Computed values

compound; space group; functional; result
hexagonal Cu₂BaGe; P6₃/mmc; r2SCAN meta-GGA; "shear elastic modulus 24.4 GPa; modulus of elasticity in tension 64.4 GPa; ν 0.32; D_calc 6.34 g cm⁻³; bulk modulus 57.4 GPa; universal anisotropy index A^U 3.2"
V2W4Mo3; P-3m1; r2SCAN meta-GGA; "optical dielectric constant (real part, 633 nm) -1.2; imaginary part of the dielectric function at 633 nm 26"
monoclinic MnPuO₆H₂; Cm; r2SCAN shifted to the HSE06 gap; "n(589 nm) at 8° from the a axis 2.79; RI at 589 nm (close to the ab-plane normal) 2.94; refractive index along the b axis at 589 nm 3.08"
cubic TlYb₃N; Pm3̄m; r2SCAN meta-GGA; "optical dielectric constant (real part, 633 nm) 7.0; imaginary part of the dielectric function at 633 nm 8.8"
Mg4MnPd5; P4/mmm; r2SCAN meta-GGA; "Mn–Pd nearest-neighbor distance 2.71 Å; Mg–Pd nearest-neighbor distance 2.74 Å"
orthorhombic NiMnP; Pnma; r2SCAN meta-GGA; g(EF) 0.42 per eV per atom
triclinic C₂₃H₃₄O₃; P1; r2SCAN+rVV10; "electron effective mass mn* (density of states) 15 m_0; effective density of states at the conduction band edge at 300 K 1.4e+21 per cm³; gap to the next-higher conduction band 1.07 eV; hole DOS effective mass 17 m_0; VB effective density of states at 300 K 1.8e+21 per cm³; energy separation between the two highest valence bands 0.34 eV"
tetragonal InAu₂Te; P4/mmm; r2SCAN meta-GGA; "bare intraband plasma frequency ħω_p 8.21 eV; unscreened plasma energy (minimum over polarisation directions) 7.74 eV; lowest plasmon excitation energy 9.36 eV; plasmonic figure of merit −ε′/ε″ at 633 nm 0.55; opaque-surface solar absorptance α_sol 23 %; visible transmittance T_vis at a film thickness of 10 nm 15 %"